First-principles data

the reaction Cu(CH3C(O)CHC(CH2)O)(acac)* → Cu(acac)* + CH3C(O)CHC(CH2)O* on Al/Cu-terminated θ-CuAl2(101) (acac: acetylacetonate) was studied in rev-vdW-DF2 (remark: the saddle has no imaginary mode on a rigid slab; further bonds break past the saddle), where its d$_{TS}$(Cu-C), breaking bond equals 2.42 Å, its total net Bader charge of the adsorbed species in the TS geometry equals -2.84 e and its zero-point vibrational energy correction to the forward reaction barrier equals -0.01 eV.